Relaxed structures from a DFT study of Cd on Ga's site next to O on P's site in GaP (F-43m)

They can include metastable forms and reference structures, such as a clean host or a free molecule. Learned potentials proposed many of the starting structures, and made any amorphous part.

A periodic cell (CdGa127OP127, charge -2), relaxed in DD-r2SCAN (10.7% exact exchange):
256
Lattice="-10.888 10.888 10.888 10.888 -10.888 10.888 10.888 10.888 -10.888" pbc="T T T"
Ga 10.888 8.17 -8.168
P 6.811 6.803 -6.801
P 12.252 6.815 -6.803
P 9.519 9.536 -6.815
Ga 8.135 13.601 -5.477
Ga 10.897 5.452 -5.433
Ga 8.168 8.172 -5.446
P 6.821 4.084 -4.073
P 12.27 4.112 -4.078
P 9.525 6.819 -4.082
P 6.805 9.536 -4.085
P 9.511 12.253 -4.1
P 6.792 14.958 -4.093
Ga 5.467 2.716 -2.708
Ga 2.726 5.444 -2.724
Ga 8.142 5.482 -2.713
Ga 13.625 5.483 -2.737
Ga 5.43 8.183 -2.725
Ga 10.89 8.176 -2.721
Ga 8.162 10.894 -2.724
Ga 5.431 13.604 -2.729
Ga 10.985 2.861 -2.553
P 6.835 1.365 -1.358
P 4.089 4.086 -1.364
P 14.966 4.112 -1.383
P 6.783 6.838 -1.356
P 12.245 6.819 -1.358
P 4.071 9.537 -1.36
P 9.524 9.539 -1.36
P 1.362 12.246 -1.361
P 6.798 12.252 -1.361
P 4.078 14.969 -1.361
P 1.363 17.693 -1.36
P 9.469 4.162 -1.33
O 12.028 2.297 -1.141
Ga 13.441 2.861 -0.098
Ga 2.73 2.717 -0.009
Ga 8.195 2.721 0.043
Ga 19.032 2.715 -0.016
Ga 5.441 5.454 0.004
Ga 10.863 5.48 0.025
Ga 16.321 5.452 -0.009
Ga 2.716 8.168 0.004
Ga 8.153 8.189 0.007
Ga 0.005 10.884 0.005
Ga 5.432 10.898 0.005
Ga 2.719 13.61 0.004
Ga 0.003 16.332 0.005
P 14.849 1.386 1.242
P 4.096 1.361 1.35
P 9.622 1.356 1.266
P 20.402 1.355 1.346
P 1.358 4.069 1.344
P 17.674 4.08 1.346
P 6.798 4.099 1.361
P 12.217 4.162 1.418
P 4.077 6.81 1.363
P 9.509 6.844 1.379
P 1.359 9.525 1.37
P 6.792 9.542 1.369
P -1.347 12.243 1.374
P 4.075 12.253 1.372
P 9.515 12.25 1.373
P 1.363 14.973 1.37
P 6.801 14.97 1.368
P -1.363 17.693 1.365
Ga 8.247 0.051 2.64
Ga 16.251 2.704 2.641
Ga 2.731 0.006 2.71
Ga 13.606 -0.022 2.689
Ga 19.031 -0.003 2.706
Ga -0.007 2.709 2.703
Ga 5.457 2.723 2.718
Ga 10.845 2.721 2.693
Ga 2.719 5.426 2.706
Ga 8.159 5.452 2.728
Ga 13.6 5.482 2.746
Ga -0.003 8.162 2.737
Ga 5.436 8.175 2.733
Ga 10.881 8.189 2.734
Ga -2.706 10.885 2.745
Ga 2.718 10.887 2.742
Ga 8.141 10.901 2.746
Ga 0.016 13.603 2.743
Ga 5.44 13.613 2.739
Ga -2.711 16.323 2.737
Ga 2.73 16.329 2.736
P 9.543 -1.354 4.048
P 17.647 1.367 4.037
P 4.097 -1.351 4.067
P 14.982 -1.355 4.079
P 1.361 1.36 4.072
P 6.836 1.355 4.051
P 12.246 1.365 4.053
P -1.373 4.062 4.059
P 4.085 4.074 4.076
P 9.527 4.099 4.089
P 14.961 4.084 4.067
P 1.358 6.769 4.061
P 6.798 6.81 4.089
P 12.244 6.838 4.104
P -1.349 9.533 4.109
P 4.075 9.521 4.096
P 9.518 9.542 4.096
P 1.364 12.244 4.109
P 6.768 12.241 4.12
P -4.037 12.255 4.128
P -1.346 14.968 4.102
P 4.074 14.96 4.108
Ga 5.448 -5.439 5.44
Ga 2.731 -2.702 5.431
Ga 8.185 -2.707 5.416
Ga 13.613 -2.723 5.426
Ga -0.005 0.005 5.435
Ga 5.467 0.012 5.42
Ga 10.897 0.001 5.415
Ga 16.33 -0.001 5.435
Ga 2.723 2.72 5.439
Ga 8.169 2.723 5.431
Ga 13.595 2.716 5.421
Ga -0.009 5.414 5.42
Ga 5.442 5.435 5.446
Ga 16.326 5.435 5.431
Ga 10.883 5.454 5.446
Ga 2.709 8.134 5.432
Ga -2.72 8.157 5.445
Ga -5.435 10.887 5.445
Ga 8.148 13.613 5.448
Ga -5.432 16.323 5.45
Ga 8.155 8.175 5.452
Ga 0.035 10.867 5.506
Ga 5.369 10.901 5.518
Ga -2.641 13.592 5.524
Ga 2.738 13.575 5.501
P 12.248 -6.807 6.809
P 4.097 -4.052 6.791
P 9.521 -4.084 6.797
P 14.974 -4.081 6.8
P 1.361 -1.351 6.799
P 6.821 -1.351 6.791
P 12.247 -1.364 6.793
P 4.094 1.359 6.794
P 9.538 1.361 6.792
P 14.961 1.36 6.794
P 1.361 4.075 6.8
P 6.812 4.074 6.803
P 12.252 4.086 6.798
P -6.801 6.807 6.802
P -1.373 6.754 6.774
P 4.087 6.786 6.8
P 9.524 6.81 6.811
P -4.08 9.533 6.794
P 1.388 9.46 6.791
P 6.791 9.521 6.812
P -6.794 12.248 6.814
P 9.516 12.253 6.812
P 6.779 14.96 6.813
P 3.96 12.165 6.927
P -1.243 12.274 6.926
Ga -0.028 8.138 8.118
Ga 5.387 13.575 8.15
Ga 10.883 -8.166 8.169
Ga 8.151 -5.447 8.158
Ga 5.456 -2.702 8.157
Ga 10.887 -2.724 8.156
Ga 2.726 0.008 8.161
Ga 8.178 0.006 8.157
Ga 13.602 -0.001 8.157
Ga -0.008 2.722 8.158
Ga 5.448 2.72 8.165
Ga 10.897 2.717 8.158
Ga -2.731 5.43 8.157
Ga 2.716 5.448 8.172
Ga 8.181 5.426 8.169
Ga 13.611 5.444 8.161
Ga 5.456 8.134 8.178
Ga -5.426 8.165 8.163
Ga 10.884 8.168 8.172
Ga -8.157 10.887 8.173
Ga -2.689 10.866 8.17
Ga 8.146 10.887 8.17
Ga 2.436 10.863 8.452
P 9.517 -6.803 9.524
P 6.803 -4.073 9.524
P 12.247 -4.083 9.524
P 4.089 -1.351 9.526
P 9.531 -1.36 9.524
P 1.361 1.364 9.527
P 6.815 1.36 9.526
P -1.364 4.078 9.527
P 4.087 4.075 9.527
P 9.544 4.069 9.529
P -4.078 6.796 9.527
P 1.364 6.809 9.524
P 6.827 6.768 9.53
P -6.794 9.524 9.528
P -1.349 9.499 9.466
P 4.097 9.46 9.5
P 9.517 9.525 9.529
P 6.779 12.244 9.523
Cd 0.474 11.054 10.414
Ga -2.68 8.187 10.846
Ga 10.882 -5.445 10.885
Ga 2.721 -2.712 10.886
Ga 8.167 -2.718 10.888
Ga -0.006 0.009 10.893
Ga 5.453 0.005 10.893
Ga -2.727 2.725 10.891
Ga 2.729 2.722 10.896
Ga 8.185 2.709 10.895
Ga -5.442 5.443 10.884
Ga 5.467 5.414 10.896
Ga 0.01 5.452 10.877
Ga 2.77 8.138 10.915
Ga -8.157 8.164 10.889
Ga 8.151 8.162 10.89
Ga -5.415 10.889 10.879
Ga 5.382 10.867 10.852
Ga 10.883 10.884 10.883
P -1.351 6.81 12.238
P -9.525 9.528 12.244
P -4.048 9.534 12.233
P 1.422 9.499 12.237
P 6.779 9.533 12.236
P 4.081 -4.069 12.25
P 9.522 -4.083 12.25
P 6.815 -1.353 12.257
P 1.36 -1.349 12.251
P 4.1 1.365 12.264
P 1.361 4.078 12.251
P 6.829 4.062 12.261
P -6.798 6.804 12.255
P 4.114 6.754 12.261
Ga 8.151 -5.453 13.599
Ga 5.445 -2.716 13.608
Ga 2.723 0.006 13.613
Ga -0.003 2.725 13.614
Ga 5.476 2.712 13.641
Ga 2.731 5.43 13.619
Ga -2.71 5.455 13.597
Ga -5.417 8.181 13.591
Ga 0.041 8.187 13.568
Ga 5.442 8.157 13.608
P 6.801 -4.085 14.964
P 4.084 -1.352 14.971
P 1.36 1.364 14.978
P -1.369 4.082 14.974
P 4.092 4.07 14.984
P -4.077 6.809 14.964
P 1.36 6.796 14.966
Ga 2.725 -2.705 16.345
Ga -0.005 0.01 16.343
Ga 2.729 2.716 16.345
Ga 0.004 5.443 16.329
P 1.359 -1.351 17.705
P 1.36 1.358 20.413

A periodic cell (CdGa127OP127), relaxed in r2SCAN:
256
Lattice="-10.9039 10.9039 10.9039 10.9039 -10.9039 10.9039 10.9039 10.9039 -10.9039" pbc="T T T"
Ga 11.079 8.268 -8.268
P 9.608 9.557 -6.885
P 6.827 6.827 -6.826
P 12.296 6.835 -6.835
P 6.791 12.269 -6.788
Ga 5.462 5.459 -5.459
Ga 10.904 5.47 -5.47
Ga 8.223 8.183 -5.498
Ga 5.439 10.907 -5.438
P 6.822 4.095 -4.094
P 12.266 4.102 -4.101
P 4.096 6.819 -4.095
P 9.549 6.824 -4.098
P 6.842 9.541 -4.117
P 4.079 12.271 -4.075
Ga 5.456 2.732 -2.732
Ga 10.902 2.733 -2.732
Ga 16.364 2.718 -2.717
Ga 13.63 5.447 -2.719
Ga 2.731 5.454 -2.73
Ga 8.183 5.458 -2.733
Ga 5.47 8.18 -2.743
Ga 10.907 8.181 -2.723
Ga 2.721 10.902 -2.72
Ga 8.178 10.905 -2.729
Ga 5.445 13.637 -2.719
Ga 2.72 16.402 -2.679
P 1.448 1.403 -1.403
P 6.81 1.363 -1.363
P 12.267 1.369 -1.368
P 17.729 1.357 -1.357
P 4.114 4.111 -1.365
P 9.538 4.091 -1.365
P 14.995 4.086 -1.361
P 1.364 6.813 -1.363
P 6.828 6.824 -1.366
P 12.266 6.814 -1.36
P 4.098 9.538 -1.372
P 9.542 9.544 -1.363
P 1.359 12.267 -1.36
P 6.812 12.269 -1.364
P 4.079 15.002 -1.353
P 1.346 17.79 -1.295
Ga 5.448 0.002 -0.001
Ga 10.906 0.004 -0.003
Ga 16.36 -0.001 0.002
Ga 2.742 2.747 -0.025
Ga 8.173 2.725 0
Ga 13.631 2.725 0.002
Ga 0 5.446 0.002
Ga 5.465 5.464 -0.003
Ga 10.901 5.451 0.003
Ga 2.729 8.176 -0.005
Ga 8.183 8.181 0.002
Ga 5.452 10.902 -0.001
Ga 2.722 13.628 0.005
Cd 0.071 -0.072 0.072
P 4.017 1.295 1.348
P -1.296 17.79 1.348
P 6.812 -1.364 1.365
P 12.269 -1.36 1.36
P 17.727 -1.362 1.362
P -1.405 1.403 1.449
P 9.54 1.361 1.36
P 14.994 1.364 1.365
P 1.36 4.08 1.362
P 6.786 4.061 1.364
P 12.267 4.088 1.364
P -1.365 6.813 1.365
P 4.089 6.814 1.362
P 9.531 6.805 1.366
P 1.359 9.538 1.36
P 6.815 9.54 1.364
P -1.362 12.267 1.36
P 4.088 12.264 1.363
P 1.363 14.995 1.365
O 1.556 -1.557 1.557
Ga 2.635 -0.176 2.636
Ga 5.471 -2.739 2.739
Ga 10.906 -2.723 2.723
Ga 16.358 -2.717 2.718
Ga 8.179 -0.004 2.724
Ga 13.631 0.005 2.731
Ga 19.06 0.026 2.743
Ga -0.027 2.747 2.743
Ga 5.404 2.679 2.721
Ga 10.904 2.72 2.723
Ga 16.353 2.73 2.733
Ga 2.716 5.449 2.718
Ga 8.16 5.432 2.724
Ga -2.731 5.454 2.733
Ga 13.627 5.454 2.728
Ga -0.006 8.176 2.731
Ga 5.449 8.176 2.725
Ga 10.897 8.174 2.728
Ga -2.721 10.902 2.723
Ga 2.722 10.9 2.723
Ga 8.178 10.902 2.729
Ga 0.003 13.628 2.724
Ga 5.456 13.624 2.727
Ga 2.738 16.336 2.739
Ga -2.681 16.402 2.721
P 1.346 1.295 4.019
P 6.825 -4.098 4.098
P 12.267 -4.086 4.086
P 4.068 -1.393 4.069
P 9.542 -1.363 4.09
P 14.993 -1.361 4.09
P 6.805 1.353 4.081
P 12.269 1.372 4.099
P -1.367 4.111 4.116
P 4.076 4.076 4.078
P 9.536 4.075 4.081
P 14.988 4.095 4.098
P -4.096 6.819 4.098
P 1.36 6.814 4.09
P 6.807 6.807 4.086
P 12.264 6.814 4.09
P -1.373 9.538 4.099
P 4.085 9.54 4.086
P 9.539 9.539 4.092
P -4.076 12.271 4.081
P 1.362 12.264 4.09
P 6.817 12.265 4.093
P -1.355 15.002 4.081
P 4.097 14.981 4.098
Ga 10.907 -5.45 5.45
Ga -0.003 0.002 5.45
Ga 5.432 -0.001 5.434
Ga 2.72 2.679 5.406
Ga 8.17 2.72 5.447
Ga 5.444 5.44 5.445
Ga 10.9 5.438 5.44
Ga -5.439 10.907 5.44
Ga 5.448 10.9 5.45
Ga -2.721 13.637 5.447
Ga 5.459 -5.46 5.461
Ga 2.738 -2.739 5.472
Ga 8.183 -2.727 5.457
Ga 13.63 -2.725 5.45
Ga 10.905 0.002 5.454
Ga -2.733 2.732 5.457
Ga 13.627 2.743 5.472
Ga -5.46 5.459 5.464
Ga -0.004 5.464 5.466
Ga -2.744 8.18 5.472
Ga 2.724 8.176 5.45
Ga 8.173 8.172 5.451
Ga -0.003 10.902 5.454
Ga 2.726 13.624 5.457
P 6.82 -6.821 6.822
P 12.269 -6.809 6.81
P 4.097 -4.098 6.827
P 9.542 -4.092 6.819
P 1.363 -1.364 6.813
P 6.801 -1.364 6.803
P 12.266 -1.364 6.816
P -1.364 1.363 6.812
P 4.079 1.353 6.806
P 9.538 1.364 6.814
P -4.096 4.095 6.824
P 1.362 4.061 6.787
P 6.808 4.081 6.81
P 12.266 4.117 6.844
P -6.828 6.827 6.828
P -1.368 6.824 6.829
P 4.084 6.807 6.809
P 9.537 6.789 6.793
P -4.118 9.541 6.844
P 1.363 9.54 6.816
P 6.808 9.538 6.81
P -6.79 12.269 6.793
P -1.366 12.269 6.814
P 4.091 12.265 6.819
Ga 10.923 -8.186 8.186
Ga 8.185 -5.461 8.187
Ga 5.456 -2.727 8.185
Ga 10.904 -2.728 8.179
Ga 2.722 -0.004 8.181
Ga 8.17 0.001 8.172
Ga -0.002 2.725 8.175
Ga 5.445 2.72 8.171
Ga 10.902 2.73 8.18
Ga 2.723 5.432 8.161
Ga 8.171 5.447 8.172
Ga -2.734 5.458 8.185
Ga -5.5 8.183 8.225
Ga 0 8.181 8.184
Ga 5.449 8.172 8.174
Ga 10.877 8.161 8.158
Ga -2.731 10.905 8.18
Ga 2.727 10.902 8.179
Ga 8.185 10.883 8.186
P 9.546 -6.826 9.547
P 6.817 -4.092 9.543
P 4.088 -1.363 9.544
P 9.534 -1.364 9.536
P 1.359 1.361 9.541
P 6.812 1.364 9.539
P -1.366 4.091 9.54
P 4.079 4.075 9.537
P 9.539 4.092 9.541
P 1.365 6.805 9.532
P 6.791 6.789 9.539
P -1.364 9.544 9.544
P 4.09 9.539 9.541
P 9.499 9.455 9.501
P -4.099 6.824 9.551
P -6.887 9.557 9.609
Ga 8.185 -8.186 10.925
Ga 5.448 -5.45 10.908
Ga 2.722 -2.723 10.908
Ga 8.178 -2.728 10.906
Ga -0.005 0.004 10.907
Ga 5.452 0.002 10.907
Ga 10.899 -0.003 10.901
Ga -2.734 2.733 10.904
Ga 2.721 2.72 10.906
Ga 8.178 2.73 10.904
Ga 5.439 5.438 10.901
Ga -5.472 5.47 10.905
Ga 0.001 5.451 10.903
Ga 10.901 5.454 10.903
Ga -2.725 8.181 10.909
Ga 2.727 8.174 10.899
Ga 8.156 8.161 10.879
Ga -8.269 8.268 11.08
P 6.808 -6.809 12.271
P 4.085 -4.086 12.268
P 1.359 -1.36 12.271
P 6.815 -1.364 12.268
P -1.37 1.369 12.269
P 4.098 1.372 12.27
P -4.103 4.102 12.268
P 1.362 4.088 12.268
P 6.842 4.117 12.268
P -6.836 6.835 12.297
P -1.362 6.814 12.267
P 4.089 6.814 12.266
Ga 5.449 -2.725 13.632
Ga 2.729 0.005 13.632
Ga 0 2.725 13.633
Ga 5.47 2.743 13.628
Ga -2.721 5.447 13.631
Ga 2.727 5.454 13.629
P 4.089 -1.361 14.994
P 1.364 1.364 14.996
P -1.362 4.086 14.997
P 4.096 4.095 14.989
Ga 2.716 -2.717 16.36
Ga 0 -0.001 16.362
Ga -2.719 2.718 16.366
Ga 2.731 2.73 16.354
P 1.36 -1.362 17.728
P -1.358 1.357 17.731
Ga 2.742 0.026 19.061

A periodic cell (CdGa127OP127, charge -2), relaxed in r2SCAN:
256
Lattice="-10.9039 10.9039 10.9039 10.9039 -10.9039 10.9039 10.9039 10.9039 -10.9039" pbc="T T T"
Ga 10.904 8.182 -8.18
P 6.822 6.813 -6.811
P 12.27 6.825 -6.814
P 9.533 9.549 -6.825
Ga 8.18 8.184 -5.453
Ga 8.147 13.62 -5.484
Ga 10.913 5.46 -5.442
P 6.831 4.089 -4.079
P 12.289 4.119 -4.085
P 4.092 6.816 -4.094
P 9.539 6.828 -4.087
P 6.815 9.549 -4.09
P 9.526 12.271 -4.106
P 6.802 14.98 -4.099
Ga 5.475 2.72 -2.712
Ga 2.73 5.452 -2.728
Ga 8.155 5.488 -2.716
Ga 13.645 5.491 -2.741
Ga 5.439 8.194 -2.729
Ga 10.906 8.188 -2.725
Ga 8.175 10.91 -2.727
Ga 5.439 13.624 -2.733
Ga 11.001 2.865 -2.561
P 6.845 1.367 -1.36
P 4.096 4.091 -1.366
P 14.988 4.119 -1.385
P 6.794 6.847 -1.358
P 12.263 6.829 -1.36
P 4.077 9.55 -1.362
P 9.538 9.552 -1.362
P 1.365 12.263 -1.363
P 6.808 12.27 -1.363
P 4.084 14.99 -1.363
P 1.365 17.719 -1.362
P 9.485 4.166 -1.331
O 12.055 2.284 -1.152
Ga 13.465 2.865 -0.097
Ga 2.733 2.72 -0.01
Ga 8.206 2.725 0.043
Ga 19.06 2.719 -0.016
Ga 5.449 5.463 0.004
Ga 10.879 5.489 0.024
Ga 16.345 5.46 -0.009
Ga 2.72 8.18 0.004
Ga 8.165 8.201 0.007
Ga 0.005 10.9 0.005
Ga 5.44 10.913 0.005
Ga 2.723 13.63 0.004
Ga 0.003 16.355 0.005
P 14.872 1.388 1.245
P 9.635 1.358 1.269
P 20.431 1.357 1.348
P 1.36 4.075 1.345
P 17.7 4.086 1.348
P 4.102 1.363 1.352
P 6.808 4.105 1.363
P 12.235 4.166 1.418
P 4.083 6.82 1.366
P 9.522 6.854 1.381
P 1.361 9.539 1.372
P 6.802 9.556 1.372
P -1.349 12.261 1.376
P 4.081 12.271 1.374
P 9.529 12.268 1.374
P 1.366 14.994 1.372
P 6.811 14.993 1.37
P -1.365 17.719 1.367
Ga 8.258 0.05 2.645
Ga 16.276 2.708 2.645
Ga 2.735 0.006 2.713
Ga 13.626 -0.022 2.694
Ga 19.059 -0.004 2.71
Ga -0.007 2.713 2.707
Ga 5.464 2.727 2.722
Ga 10.86 2.725 2.698
Ga 2.722 5.434 2.71
Ga 8.171 5.461 2.733
Ga 13.62 5.488 2.749
Ga -0.002 8.174 2.741
Ga 5.443 8.187 2.737
Ga 10.896 8.201 2.738
Ga -2.71 10.9 2.748
Ga 2.722 10.903 2.746
Ga 8.154 10.917 2.75
Ga 0.016 13.623 2.747
Ga 5.448 13.633 2.743
Ga -2.715 16.346 2.74
Ga 2.734 16.353 2.74
P 17.673 1.368 4.043
P 4.103 -1.353 4.073
P 9.557 -1.356 4.053
P 15.004 -1.357 4.086
P 1.363 1.362 4.078
P 6.846 1.357 4.058
P 12.264 1.367 4.059
P -1.375 4.068 4.065
P 4.091 4.081 4.082
P 9.541 4.105 4.095
P 14.982 4.089 4.073
P 1.36 6.779 4.067
P 6.808 6.82 4.095
P 12.261 6.847 4.109
P -1.351 9.546 4.114
P 4.08 9.536 4.103
P 9.532 9.556 4.102
P -4.044 12.272 4.134
P 1.366 12.262 4.115
P 6.778 12.259 4.125
P -1.348 14.989 4.108
P 4.081 14.981 4.114
Ga 5.456 -5.447 5.448
Ga 2.735 -2.706 5.439
Ga 8.197 -2.711 5.424
Ga 13.633 -2.727 5.434
Ga -0.005 0.005 5.443
Ga 5.475 0.012 5.428
Ga 10.913 0.001 5.423
Ga 16.355 -0.002 5.443
Ga 2.727 2.725 5.447
Ga 8.181 2.727 5.439
Ga 13.615 2.72 5.429
Ga -0.009 5.422 5.428
Ga 16.35 5.443 5.439
Ga 2.711 8.148 5.441
Ga 5.449 5.445 5.455
Ga 10.899 5.463 5.455
Ga -2.724 8.168 5.453
Ga 8.166 8.187 5.461
Ga -5.444 10.902 5.453
Ga 0.035 10.883 5.513
Ga 5.377 10.918 5.527
Ga -2.646 13.612 5.531
Ga 2.742 13.595 5.509
Ga 8.161 13.633 5.455
Ga -5.44 16.347 5.458
P 12.266 -6.818 6.819
P 4.103 -4.058 6.801
P 9.535 -4.09 6.807
P 1.363 -1.353 6.809
P 6.831 -1.353 6.8
P 12.265 -1.366 6.803
P 4.1 1.361 6.804
P 9.552 1.363 6.802
P 14.983 1.361 6.804
P 1.363 4.081 6.81
P 6.821 4.081 6.813
P 12.269 4.091 6.808
P -6.811 6.816 6.812
P -1.375 6.765 6.783
P 4.093 6.798 6.811
P 9.538 6.82 6.821
P -4.086 9.547 6.803
P 1.39 9.478 6.804
P 6.8 9.536 6.823
P -6.804 12.265 6.824
P 9.529 12.271 6.822
P 6.789 14.981 6.823
P 3.964 12.182 6.939
P -1.246 12.292 6.935
Ga -0.028 8.15 8.129
Ga 10.899 -8.178 8.18
Ga 8.163 -5.455 8.17
Ga 5.465 -2.706 8.168
Ga 10.903 -2.728 8.168
Ga 2.73 0.008 8.173
Ga 8.19 0.006 8.169
Ga 13.623 -0.001 8.169
Ga -0.008 2.727 8.17
Ga 5.456 2.725 8.177
Ga 10.913 2.72 8.17
Ga -2.735 5.438 8.168
Ga 8.193 5.434 8.181
Ga 2.72 5.456 8.184
Ga 13.631 5.452 8.173
Ga 5.462 8.148 8.192
Ga -5.435 8.176 8.175
Ga 10.9 8.18 8.184
Ga -8.169 10.903 8.185
Ga -2.694 10.882 8.181
Ga 8.158 10.903 8.182
Ga 5.395 13.595 8.161
Ga 2.435 10.886 8.468
P 9.531 -6.813 9.538
P 6.813 -4.078 9.538
P 12.265 -4.089 9.538
P 4.095 -1.353 9.54
P 9.545 -1.362 9.538
P 1.363 1.366 9.541
P 6.825 1.362 9.54
P -1.366 4.085 9.541
P 4.093 4.081 9.541
P 9.558 4.075 9.543
P -4.084 6.806 9.541
P 1.366 6.82 9.538
P 6.836 6.779 9.543
P -6.804 9.538 9.542
P -1.351 9.513 9.479
P 4.1 9.478 9.514
P 9.531 9.539 9.543
P 6.789 12.262 9.537
Cd 0.465 11.07 10.439
Ga 10.898 -5.453 10.901
Ga 2.725 -2.716 10.902
Ga 8.18 -2.722 10.903
Ga -0.005 0.009 10.909
Ga 5.461 0.005 10.909
Ga -2.731 2.729 10.906
Ga 2.733 2.727 10.911
Ga 8.197 2.713 10.911
Ga 5.476 5.422 10.912
Ga -5.45 5.451 10.899
Ga 0.01 5.46 10.893
Ga -8.169 8.176 10.905
Ga -2.685 8.199 10.862
Ga 2.774 8.15 10.931
Ga 8.163 8.174 10.906
Ga -5.423 10.905 10.895
Ga 5.391 10.883 10.869
Ga 10.899 10.9 10.899
P 4.087 -4.076 12.268
P 9.536 -4.089 12.268
P 1.362 -1.352 12.269
P 6.825 -1.355 12.275
P 4.105 1.367 12.282
P 1.363 4.085 12.269
P 6.839 4.068 12.279
P -6.807 6.814 12.273
P -1.352 6.821 12.256
P 4.12 6.765 12.278
P -9.539 9.542 12.262
P -4.054 9.548 12.25
P 1.424 9.513 12.255
P 6.789 9.546 12.254
Ga 8.163 -5.461 13.618
Ga 5.453 -2.72 13.628
Ga 2.727 0.006 13.633
Ga -0.003 2.729 13.634
Ga 2.735 5.438 13.639
Ga -2.714 5.463 13.617
Ga -5.425 8.193 13.611
Ga 0.041 8.199 13.588
Ga 5.451 8.168 13.628
Ga 5.484 2.716 13.661
P 6.811 -4.091 14.986
P 4.09 -1.355 14.992
P 1.362 1.366 15
P -1.37 4.089 14.996
P 4.098 4.076 15.006
P -4.082 6.819 14.986
P 1.363 6.806 14.988
Ga 2.728 -2.71 16.369
Ga -0.005 0.009 16.367
Ga 2.733 2.72 16.369
Ga 0.004 5.451 16.353
P 1.361 -1.354 17.73
P 1.362 1.36 20.443
